{"compound": "h-BN-type MgO", "measured": "MgO (phase not stated): bulk modulus 160 GPa (single crystal, adiabatic, Birch-Murnaghan fit, shock-wave Hugoniot)", "method": "PET-OMAD-S (machine-learned potential)", "bulk modulus B [GPa]": 128}